reactant complex of the gas-phase protolysis Rh(Me-amd)(CO)2 + N2H4 → Rh(NH2NH)(CO)2 + HMe-amd, singlet; HMe-amd: N,N'-dimethylacetamidine, Me-amd: N,N'-dimethylacetamidinate | ωB97X-D3(BJ) | ΔS(298 K, 1 bar) relative to separated reactants -176.0 J/(mol K) | Hirshfeld charge of the first reactant fragment -0.11 e
near-interfacial O_i defect in an a-ZrO2/a-SiO2 stack, depth of 0.6 Å in amorphous ZrO2 from interface 1, 2 O neighbor(s) in charge state +2, 2 Si and 1 Zr neighbor(s) in charge state -2 | HSE (remark: one site in one model; a metastable level; includes a wider rearrangement of the stack; the defect moves or rebonds away from this site; not converged with the cell's size; an unsure charge correction; its depth differs with its charge; this method missed its lab check; includes rebonding) | ε_vert(-1→-2) − E_VBM(a-ZrO2) 3.39 eV | reorganization energy in the final charge state, q = -1 → -2 2.55 eV | ΔQ (-1/-2) 17.3 amu^½ Å
inward diffusion of F at the Si-terminated Mo3Si(110) surface, the most weakly bound atom of an adsorbed layer of 10.3 F atoms/nm² (7 per cell), with the others left on the surface, from its most stable site up to 2.15 Å deep to that 2.15 to 4.3 Å deep | r2SCAN+rVV10 + harmonic transition-state theory on rescaled rev-vdW-DF2 geometries and vibrations (remark: not checked against measurements) | base-10 logarithm of the rate constant in s⁻¹ at 200 °C 12.5 | base-10 logarithm of the rate constant in s⁻¹ at 300 °C 12.6 | base-10 logarithm of the rate constant in s⁻¹ at 400 °C 12.6
Zn2SnO4 (P4122) with 12.5% of the Zn sites occupied by In (3.1×10²¹ cm⁻³), neutral dopant in a periodic supercell, site coordinated by 4 O, undoped r2SCAN lattice parameters, site symmetry 2, without SOC | r²SCAN (remark: not checked against measurements; another form is close in energy, and other methods may prefer it) | Fermi level referenced to the CBM in the charged, jellium-compensated undoped cell with as many conduction electrons 1.935 eV
wurtzite-structure ZnO with 4.17% cation-site occupancy by aluminum and 2.08% charge-compensating metal-site vacancies, zero stress, one Zn45Al2O48 special quasirandom structure (SQS), single-domain | DFT-LDA (remark: not checked against measurements) | piezoelectric stress constant e33 1.35 C m⁻² | piezoelectric stress constant e31 -0.63 C m⁻² | piezoelectric stress constant e15 -0.52 C m⁻² | piezoelectric modulus e31,f of a laterally clamped film -1.32 C m⁻²
monoclinic zirconium oxide (space group P21/c, #14), defect pair of Al replacing Zr and Si replacing Zr, charge -1, C1 symmetry, local vibrational mode: the 3rd highest of 3 | RPBE at r2SCAN's lattice (remark: its lab check passed, but had no case like this; may lie within the host's longitudinal optical band) | vibrational wavenumber in the harmonic approximation using a cell with 72 sites and a single k point 830 cm^-1
bare Mo(110), band of the antisymmetric C-H stretch of CH3 bonded to three Mo (the higher in wavenumber of 2 such; one mode per cell) at the reacting site after the step NMe2* → NMe* + CH3* (earlier: NMe2 is adsorbed alone), 1.1 nm² cell | rev-vdW-DF2 (remark: not checked against measurements; the product may have lower forms) | integrated IR absorption intensity per cell, polarised along the surface normal 0.4 km/mol
diamond-cubic germanium (space group Fd-3m, #227), defect pair of Al at a substitutional site and S at a substitutional site, spin state with total moment 1 μB for defect charge 0 and 0 μB for defect charge -1 | HSE (remark: it has rearranged away from the named sites; one vibration describes it poorly; from an extrapolated curve; such values missed their lab check) | S (q = 0, from the q = -1 geometry) 54
aluminium (space group Fm-3m, #225), randomly distributed I_Al substitutional defects, 2.9 for every 100 atomic sites of the perfect crystal | GGA-PBEsol (remark: many defects may have changed form on relaxing; a cell changed shape, which a film might not allow) | density of states at the Fermi level 0.43 states/(eV atom)
aqueous cleavage of the Si-O bond of Si(OSi(OH)3)F2-OSi(OH)3 (a cluster model of SiO2) by water (helped by H3PO4), 3 additional explicit H₂O, etchant at 1 mol L⁻¹, associative reaction path | ωB97M-V/SMD//B3LYP-D4 (remark: this method missed its lab check; in ωB97M-V/SMD it lies below a neighboring minimum, so is no barrier from that side) | free energy of the third activated complex (H transfer) relative to the sum of the individual reactant free energies at 25 °C 36.6 kJ/mol
reaction of adsorbed cyclo[C(CH3)CCCHCH(O)] with adsorbed O to adsorbed cyclo[C(CH2)CCCHCH(O)] and OH on Ir(100) | r2SCAN+rVV10//rev-vdW-DF2 (remark: the same calculation in rev-vdW-DF2 missed its lab check) | activation barrier with respect to the separately adsorbed reactants 1.07 eV
α-cristobalite SiO2(101) with 4.9 single silanols per nm², band of the Mo-N stretch of NH2 bonded to Mo (mixed with the motion of the slab's own bonds; one mode per cell) at the reacting site after the step O-MoOCl3* + NH3 → O-MoOCl2(NH2)* + HCl (earlier: MoOCl4 binds at O-H and loses Cl as HCl), 1.6 nm² cell | r2SCAN+rVV10 (remark: the product may have lower forms) | mean bond distance of the stretching bonds 1.900 Å | Cartesian IFC between the bonded atoms in the bond direction 20.6 eV/Å²
corundum (aluminium oxide), Bi replacing Al, charge +1, spin 1/2, about C3 symmetry, nucleus: Bi with 6 O at 2.08 to 2.22 Å, part of the defect and with the most spin | PBEsol on HSE06 geometries | net spin within the atom's Voronoi cell 0.226 electrons
pristine Cu(100), ordered monolayer of the alcohol C10H5F17O (R-OH → RO* + ½ H2, R = 1H,1H,2H,2H-perfluorodecyl), Γ = 3.16 molecules nm⁻², 1/cell | r2SCAN+rVV10 on rev-vdW-DF2 geometries (remark: this kind of calculation missed its lab check; such changes were mostly too negative) | overlayer-induced change in work function ΔW 0.50 eV
bilayer of GaSe-type GaInSe2 (Se-Ga-In-Se from the bottom) on ZrSe2 in AbC AccA stacking, site order bottom to top, uppercase = anion, coherently strained layers | rev-vdW-DF2 (remark: not checked against measurements; sensitive to the choice of valence shells) | perpendicular distance between facing atomic planes of neighbouring layers 3.095 Å
aqueous cleavage of the Si-O bond of Si(CH=CH2)(CH3)2-OSiH3 (a cluster model of a silylated oxide or low-k film) by HF with H3O⁺, 3 more waters included explicitly, 1 mol dm⁻³ etchant with its components already associated, proceeds directly with no adduct | B3LYP-D4/C-PCM (remark: this method missed its lab check) | G(top) − G(bottom) at 25 °C for the two points that set the ωB97M-V barrier 90.8 kJ/mol